Simulation summary

Ir2CuZn5 (space group I4/mmm, No. 139)
functional: DFT-PBEsol
isotropic shear modulus μ (Hill approximation): 67.98 GPa
modulus of elasticity (Hill average): 181.1 GPa
elastic modulus C11: 295.9 GPa
elastic modulus C12: 91.30 GPa
elastic modulus C13: 150.0 GPa
elastic modulus C33: 240.4 GPa

Nb4TaC2N3 (space group P-6m2, No. 187)
functional: MACE-MPA-0 (machine-learned potential)
isotropic shear modulus μ (Hill approximation): 123.4 GPa
modulus of elasticity (Hill average): 330.4 GPa
elastic modulus C11: 540.4 GPa
elastic modulus C12: 254.0 GPa
elastic modulus C13: 214.2 GPa
elastic modulus C33: 637.2 GPa

CsK3Au2Bi2 (space group Pm, No. 6)
functional: DFT-PBEsol
isotropic shear modulus μ (Hill approximation): 6.41 GPa
modulus of elasticity (Hill average): 16.89 GPa
isotropic Poisson ratio (VRH): 0.319
vL (polycrystal): 1.994 km/s
polycrystalline shear wave velocity: 1.029 km/s

ZrW2N3 (space group R32, No. 155)
functional: PET-MAD-S 1.6 (machine-learned potential)
isotropic shear modulus μ (Hill approximation): 185.5 GPa
modulus of elasticity (Hill average): 461.9 GPa
elastic modulus C11: 540.6 GPa
elastic modulus C12: 174.6 GPa
elastic modulus C13: 163.7 GPa
elastic modulus C33: 639.4 GPa

NbV3O10 (space group Pm, No. 6)
functional: MACE-MPA-0+D3(BJ) (machine-learned potential)
isotropic shear modulus μ (Hill approximation): 36.93 GPa
modulus of elasticity (Hill average): 96.01 GPa
ω_max(Γ) of the simulation cell: 972.9 cm^-1
isotropic Poisson ratio (VRH): 0.300
vL (polycrystal): 5.968 km/s
polycrystalline shear wave velocity: 3.191 km/s

TiFe2Co2Au (space group Imm2, No. 44)
functional: EAM (force field)
isotropic shear modulus μ (Hill approximation): 69.94 GPa
modulus of elasticity (Hill average): 186.0 GPa
ω_max(Γ) of the simulation cell: 418.6 cm^-1
enthalpy of mixing ΔH_mix from the F-43m end members TiCo4Au and TiFe4Au: -7.169 meV atom⁻¹
isotropic Poisson ratio (VRH): 0.330
vL (polycrystal): 5.263 km/s

BeMgZn2Te4 (space group P-42m)
functional: MACE-MPA-0 (machine-learned potential)
isotropic shear modulus μ (Hill approximation): 19.73 GPa
modulus of elasticity (Hill average): 52.11 GPa
ω_max(Γ) of the simulation cell: 428.9 cm^-1
enthalpy of mixing ΔH_mix from the P-43m end members BeZn3Te4 and BeMg3Te4: 13.74 meV atom⁻¹
isotropic Poisson ratio (VRH): 0.320
vL (polycrystal): 3.940 km/s

ordered Cd0.4Hg0.6Te (space group I-4m2, No. 119)
functional: Stillinger-Weber (force field)
isotropic shear modulus μ (Hill approximation): 16.51 GPa
modulus of elasticity (Hill average): 43.84 GPa
elastic modulus C11: 66.60 GPa
elastic modulus C12: 26.68 GPa
elastic modulus C13: 34.04 GPa
elastic modulus C33: 59.11 GPa

Sn5Ge2Pb3 (space group Imm2, No. 44)
functional: MACE-MPA-0 (machine-learned potential)
isotropic shear modulus μ (Hill approximation): 5.43 GPa
modulus of elasticity (Hill average): 15.45 GPa
isotropic Poisson ratio (VRH): 0.423
vL (polycrystal): 2.508 km/s
polycrystalline shear wave velocity: 0.918 km/s
ΘD (elastic): 94.81 K

TiNbSi2 (space group Pmc21, No. 26)
functional: PET-OMat-S (machine-learned potential)
isotropic shear modulus μ (Hill approximation): 104.0 GPa
modulus of elasticity (Hill average): 258.1 GPa
isotropic Poisson ratio (VRH): 0.241
vL (polycrystal): 7.531 km/s
polycrystalline shear wave velocity: 4.401 km/s
ΘD (elastic): 586.3 K

CsLiTeO4 (space group F-43m, No. 216)
functional: DFT-PBEsol
isotropic shear modulus μ (Hill approximation): 10.37 GPa
modulus of elasticity (Hill average): 28.08 GPa
elastic modulus C11: 37.79 GPa
elastic modulus C12: 29.37 GPa
elastic modulus C44: 18.64 GPa

ordered Zr2Se0.5S0.5 (space group C2/m, No. 12)
functional: PET-MAD-S 1.6 (machine-learned potential)
isotropic shear modulus μ (Hill approximation): 44.80 GPa
modulus of elasticity (Hill average): 117.8 GPa
ω_max(Γ) of the simulation cell: 278.7 cm^-1
enthalpy of mixing ΔH_mix from the P63/mmc end members Zr2S and Zr2Se: 12.75 meV atom⁻¹
isotropic Poisson ratio (VRH): 0.315
vL (polycrystal): 5.180 km/s